gaseous NbF4(NEtMe)⁻, doublet, anion of: (ethylmethylamido)tetrafluoroniobium; ωB97X-D3(BJ); largest F-Nb-N angle: 112 degrees
layered hexagonal GaN co-doped with 6.25 cat% Zn and 2.08 cat% W, held flat, stress-free, one quasi-random Ga44Zn3WN48 cell; LDA (remark: not checked against measurements); lattice constant a: 3.284 Å; lattice constant c: 4.688 Å
reaction Hf(CH3)(Cp)* → Hf(CH3)* + (Cp)* on Hf/N-terminated HfN(100); r2SCAN+rVV10//rev-vdW-DF2 (remark: the same calculation in rev-vdW-DF2 missed its lab check; DFT didn't follow the whole path); activation barrier from the adsorbed reactant: 1.59 eV
InP (F-43m) with Sc on 1.56% of the In sites (3.1×10²⁰ cm⁻³), periodic array of neutral dopants, at the undoped r2SCAN+rVV10 lattice, no spin-orbit coupling; LAK on r2SCAN geometries (remark: not checked against measurements); shift of the valence band edge on doping (aligned at the host's cores): -0.029 eV; spectral weight kept by the valence band edge: 97 %; share of the valence band edge on Sc: 1.0 %; shift of the conduction band edge on doping (aligned at the host's cores): 0.029 eV; spectral weight kept by the conduction band edge: 98 %; share of the conduction band edge on Sc: 0.1 %
amorphous In-Zn oxide (In:Zn = 1:2), O atom (bonded to 3 In and 1 Zn; 3.99 Å from the defect) at interstitial H (charge -1; as H on metal; nearest metals Zn at 1.8 Å, In at 2.0 Å, In at 2.1 Å, Zn at 2.9 Å and Zn at 2.9 Å); LAK on r2SCAN geometries (remark: such values missed their lab check; a learned potential made the glass; usually not the lowest form at this charge; includes a lasting rearrangement of the glass; the sign means little, as η is near 1); quadrupole coupling C_Q of ¹⁷O: -2.50 MHz
amorphous HfO2 on amorphous In2O3, O atom (bonded to 4 In at 2.09 to 2.30 Å; 3.8 Å from the defect's centre; 4.8 Å into the amorphous In2O3 from the interface) at an O vacancy (charge +2; 2.6 Å into the amorphous In2O3 from the interface) in a stack; HSE06 ΔSCF (remark: atoms' shifts narrowly missed their lab check; one small model of the interface; includes a wider rearrangement of the stack); core-level O 1s binding-energy shift (relative to the mean line inside the amorphous In2O3 without the defect): 0.99 eV
germanium (Ge), substitutional platinum impurity, at the measured lattice, charge -1, spin 1/2, about Cs symmetry, nucleus: Ge with 4 Ge at 2.45 Å, 6.26 Å from the atom with the most spin, mean of 2 alike; r2SCAN on HSE06 geometries (remark: sensitive to the k-mesh); net spin on the atom (in its Voronoi cell): 0.013 electrons
4H-carborundum, silicon antisite on the carbon site complexed with a substitutional scandium impurity at the silicon site, 4H polytype, charge +3, on the Si site with 4 C at 1.88 to 1.89 Å and the C site with 4 Si at 1.89 Å, atom: Sc with 6 Si at 2.30 to 2.82 Å and 4 C at 2.36 to 2.69 Å, part of the defect; PBEsol ΔSCF on r2SCAN geometries (remark: such values missed their lab check, which had only other elements; less sure, as charge may have moved towards the hole); core-level Sc 2p binding-energy shift (relative to Sc on Si's site at charge -1): 1.81 eV
(10-16)[1-210] symmetric tilt grain boundary in hcp Zr; r²SCAN (remark: not checked against measurements; r2SCAN puts another bulk phase lower); work of separation to the crystal's plain, relaxed faces: 2.95 J/m²
hydroxylated (0001) surface of hexagonal La2O3 with 10.0 OH groups per nm², surface O atom (bonded to H and La, and to Al of the adsorbate; 1.1 Å above the adsorbate-free surface's top heavy atom) beside the adsorbed product of the step O-H* + O-AlMe(OiPr)* → (O)2Al(OiPr)* + CH4 (earlier: AlMe2(OiPr) monomer binds at O-H and loses Me as CH4), coverage 0.83 per nm²; HSE06 ΔSCF on r2SCAN+rVV10 geometries (remark: its lab check passed, but had no case like this; one of several forms of this termination; the surface is metastable, as it has a lower form; the product may have lower forms; a little less sure, as it converged slowly); core-level O 1s binding energy (from the vacuum level of the adsorbate-free surface, calibrated to one measured line): 535.61 eV
extra nickel atom in a low-density model of amorphous SiO2, charge 0, mean over cells; DD-PBE0 on r2SCAN geometries (remark: not checked against measurements; the glass is a bond-switching model; an electronic state is unsure); barrier to migrate 10 Å from its lowest site: 1.25 eV
ZnSe (F-43m) at a substitutional P doping level of 6.9×10²⁰ cm⁻³ (Se-site dopant fraction x = 3.12%), periodic array of neutral dopants, at the undoped r2SCAN lattice, no spin-orbit coupling; HSE06 on r2SCAN geometries (remark: not checked against measurements); Fermi level below the valence band edge (undoped host with as many holes in jellium): 0.151 eV